1. c-silicon, indium–silicon defect pair (In_Si–Siᵢ), charge 0, spin 1/2, about Cs symmetry, nucleus: Si with 4 Si at 2.36 to 2.37 Å, 4.35 Å from the atom with the most spin, mean of 2 alike: PBEsol on HSE06 geometries (remark: probably depends on the cell's size) net unpaired spin inside the atomic Voronoi polyhedron 0.013 electrons